| Formula | Case | Method | Remark | Result |
|---|---|---|---|---|
| β-Ga₂O₃:Se (C2/m) with [Se] = 1.6×10²¹ cm⁻³ (4.17% of the Ga sites) | periodic array of neutral dopants, site beside 4 O, at the undoped r2SCAN lattice, site symmetry m, no spin-orbit coupling | TASK on r2SCAN geometries | not checked against measurements; another form is close in energy, and other methods may prefer it | calculated mean energy of the second-lowest majority-spin impurity band in the gap above the valence band edge 1.99 eV; calculated onset of the second-lowest majority-spin impurity band in the band gap above the VBM 1.95 eV; calculated E_max of the second-lowest majority-spin gap-state band above the VB edge 2.02 eV; filling of the second-lowest spin-majority impurity band within the gap 100 %; on-site Se contribution to the second-lowest majority-channel impurity band in the forbidden gap 47 %; site-projected weight on the neighbors of Se (second in-gap impurity band from the bottom, majority spin) 39 % |
| β-Ga₂O₃:Re (C2/m) with [Re] = 3.2×10²¹ cm⁻³ (8.33% of the Ga sites) | periodic array of neutral dopants, site beside 6 O, at the undoped r2SCAN lattice, no spin-orbit coupling | TASK on r2SCAN geometries | not checked against measurements | calculated mean energy of the second-lowest majority-spin impurity band in the gap above the valence band edge 3.27 eV; calculated onset of the second-lowest majority-spin impurity band in the band gap above the VBM 3.14 eV; calculated E_max of the second-lowest majority-spin gap-state band above the VB edge 3.37 eV; filling of the second-lowest spin-majority impurity band within the gap 100 %; on-site Re contribution to the second-lowest majority-channel impurity band in the forbidden gap 82 %; site-projected weight on the neighbors of Re (second in-gap impurity band from the bottom, majority spin) 10 % |
| InAlP₂ (P-4m2) containing 1.4×10²¹ C atoms/cm³ in place of 12.5% of the Al atoms | ordered alloy, periodic array of neutral dopants, at the undoped r2SCAN lattice, site symmetry m, no spin-orbit coupling | TASK on r2SCAN geometries | not checked against measurements; another form is close in energy, and other methods may prefer it; the valence band edge is ill-defined | calculated mean energy of the second-lowest majority-spin impurity band in the gap above the valence band edge 2.23 eV; calculated onset of the second-lowest majority-spin impurity band in the band gap above the VBM 1.93 eV; calculated E_max of the second-lowest majority-spin gap-state band above the VB edge 2.43 eV; filling of the second-lowest spin-majority impurity band within the gap 0.0 %; on-site C contribution to the second-lowest majority-channel impurity band in the forbidden gap 15 %; site-projected weight on the neighbors of C (second in-gap impurity band from the bottom, majority spin) 34 % |
| MgZnO2 (Pmc21) with Mo on 6.25% of the Zn sites (1.3×10²¹ cm⁻³) | ordered alloy, periodic array of neutral dopants, at the undoped r2SCAN lattice, site symmetry 1, no spin-orbit coupling | TASK on r2SCAN geometries | not checked against measurements; another form is close in energy, and other methods may prefer it | calculated mean energy of the second-lowest majority-spin impurity band in the gap above the valence band edge 2.31 eV; calculated onset of the second-lowest majority-spin impurity band in the band gap above the VBM 2.30 eV; calculated E_max of the second-lowest majority-spin gap-state band above the VB edge 2.32 eV; filling of the second-lowest spin-majority impurity band within the gap 100 %; on-site Mo contribution to the second-lowest majority-channel impurity band in the forbidden gap 77 %; site-projected weight on the neighbors of Mo (second in-gap impurity band from the bottom, majority spin) 16 % |